compound & symmetry & method & formation energy [eV per atom] \\
\hline
Hf$_3$ZrNb$_2$Al$_2$ & Pmmm & r²SCAN & -0.2 \\
LaCrOS$_2$ & Pnma & r²SCAN & -2.3 \\